Simulation summary

Crystal; System; Method; Remark; Log10 of the reaction probability per collision from the gas (300 °C, if the layer doesn't block it)
splitting of surface-bound HI into hydrogen and iodine adatoms on the (111) face of iridium already carrying 7.8 CO per square nanometer; 1.03 nm² of surface per periodic cell; harmonic transition-state theory on optB88-vdW//rev-vdW-DF2; "the same calculation in rev-vdW-DF2 missed its lab check on clean surfaces' barriers; the layer rearranges into a higher form than its reference, and a lower one may exist; any barrier to entering the layer is left out; the saddle is mainly another motion than the bond's breaking"; -0.4
reaction Cu(Me-amd)* → Cu(CH3NC(CH3)NCH2)* + H* on Al-terminated θ-CuAl2(001) precovered with 2.2 Me-amd per nm²; 1.83 nm² cell, Me-amd: N,N'-dimethylacetamidinate; harmonic transition-state theory on optB88-vdW//rev-vdW-DF2; "the same calculation in rev-vdW-DF2 missed its lab check on clean surfaces' barriers; the layer has a lower arrangement that the search missed; the surface itself rearranges; the layer rearranges into a higher form than its reference, and a lower one may exist; any barrier to entering the layer is left out; may be too fast, as any rise to the separated fragments isn't counted"; 0.0
the reaction WO2Cl2* → WOCl2* + O* on Si-terminated tetragonal WSi2(112) precovered with 4.8 CH3 per nm²; 1.24 nm² cell; harmonic transition-state theory on rev-vdW-DF2; "this method missed its lab check on clean surfaces' barriers; the saddle has no imaginary mode on a rigid slab; the surface itself rearranges; the layer rearranges into a higher form than its reference, and a lower one may exist; may be too fast, as any rise to the separated fragments isn't counted"; 0.0
the reaction Al(CH3CH(CH2)CH3)3* → Al(CH3CH(CH2)CH3)2* + CH3CH(CH2)CH3* on Al/Sc-terminated Al3Sc(111) precovered with 2.5 CH3CH(CH2)CH3 per nm²; 2.03 nm² cell; harmonic transition-state theory on RPBE//rev-vdW-DF2; "any barrier to entering the layer is left out; may be too fast, as any rise to the separated fragments isn't counted"; -31.5
the reaction Rh(acac)(cod)* → Rh(cyclo[CH2CH2CHCHCH2CHCHCH])(acac)* + H* on Rh(211) precovered with 7.3 CO per nm²; 1.78 nm² cell, acac: acetylacetonate, cod: 1,5-cyclooctadiene; harmonic transition-state theory on optB88-vdW//rev-vdW-DF2; "the same calculation in rev-vdW-DF2 missed its lab check on clean surfaces' barriers; any barrier to entering the layer is left out; may be too fast, as any rise to the separated fragments isn't counted"; -1.6
the reaction AlI* → Al* + I* on Al/Rh-terminated RhAl(110) precovered with 8.9 O per nm²; 1.01 nm² cell; harmonic transition-state theory on r2SCAN+rVV10//rev-vdW-DF2; "the same calculation in rev-vdW-DF2 missed its lab check on clean surfaces' barriers; the surface itself rearranges; may include a further rebuilding of the surface; any barrier to entering the layer is left out"; 0.0
reaction Ru(hfac)2(CO)2* → Ru(hfac)(CO)2* + hfac* on Ru(0001) precovered with 5.0 O per nm²; 1.59 nm² cell, hfac: hexafluoroacetylacetonate; harmonic transition-state theory on optB88-vdW//rev-vdW-DF2; "the same calculation in rev-vdW-DF2 missed its lab check on clean surfaces' barriers; the barrier may be too high, as the path starts above the reactants' lowest state; any barrier to entering the layer is left out; DFT didn't follow the whole path; may be too fast, as any rise to the separated fragments isn't counted"; 0.0
reaction Ni(dmap)2* → Ni(dmap)* + dmap* on Al/Ni-terminated NiAl(110) precovered with 11.0 H per nm²; 1.64 nm² cell, dmap: 1-dimethylamino-2-propoxide; harmonic transition-state theory on rev-vdW-DF2; "this method missed its lab check on clean surfaces' barriers; the barrier may be far too high, as the path may not begin at the reactant's lowest pose; the saddle has no imaginary mode on a rigid slab; the surface itself rearranges; a lower path may have been missed; any barrier to entering the layer is left out; DFT didn't follow the whole path; may be too fast, as any rise to the separated fragments isn't counted"; 0.0
splitting of surface-bound SiH3CH3 into adsorbed SiH2CH3 and one hydrogen adatom on the silicon-terminated (112) face of tetragonal MoSi2 precovered with 16.9 fluorine atoms per square nanometer; 1.24 nm² of surface per periodic cell; harmonic transition-state theory on RPBE//rev-vdW-DF2; "the layer has a lower arrangement that the search missed; the surface itself rearranges; the layer rearranges into a higher form than its reference, and a lower one may exist; may include a further rebuilding of the surface; only an estimate, as no saddle converged"; -22.9
reaction Co(acac)2* → Co(CH3C(O)CHC(CH2)O)(acac)* + H* on Co/Si-terminated CoSi(100) precovered with 10.2 H per nm²; 1.56 nm² cell, acac: acetylacetonate; harmonic transition-state theory on RPBE//rev-vdW-DF2; may be too fast, as any rise to the separated fragments isn't counted; -33.2
SiH4* dissociation into SiH3* and H* on Si-terminated Mo3Si(110) with 17.7 preadsorbed F atoms per nm²; 1.35 nm² of surface per periodic cell; harmonic transition-state theory on RPBE//rev-vdW-DF2; "the barrier may be too high, as the path starts above the reactants' lowest state; the surface itself rearranges; the layer rearranges into a higher form than its reference, and a lower one may exist"; -30.8
reaction Si3H8* → SiH3SiHSiH3* + H* on Si-terminated PtSi(011) (axes b < a < c) precovered with 4.4 PF3 per nm²; 1.58 nm² of surface per periodic cell; harmonic transition-state theory on RPBE//rev-vdW-DF2; "the layer has a lower arrangement that the search missed; the search may have missed a lower arrangement of the layer; may be too fast, as any rise to the separated fragments isn't counted"; -17.5